formula, case, method, remark, result
a-InGaZnO (In:Ga:Zn = 1:3:2), "O atom (bonded to 2 Ga and 1 Zn; 2.88 Å from the defect) at an O vacancy holding one H (charge -1; as H on metal; the missing O was bonded to 2 Ga and 1 Zn; nearest metals Ga at 1.6 Å, Zn at 1.7 Å, Ga at 1.9 Å, Ga at 2.9 Å and Zn at 3.4 Å)", DFT-r2SCAN, "not checked against measurements; a learned potential made the glass; it may ionize in a larger cell; metals trap two of the electrons, and in HSE06 such forms are almost never as stable as charge +1; without the cell's charged background, about 0.2 eV higher per unit of positive charge; with the core hole its sign may differ", initial-state O 1s binding-energy shift (relative to its element's mean in the defect-free film) 0.07 eV; initial-state O 1s binding-energy shift (relative to the same atom without the defect) 0.12 eV
Nb impurity at the Sigma 11 (113) symmetric tilt boundary about [1-10] in fcc Cu, "one solute per 0.85 nm² of GB, occupying the Cu site that is most compressed", DFT-r2SCAN, this method missed its lab check, segregation energy from a substitutional site in bulk Cu (negative if bound) -0.06 eV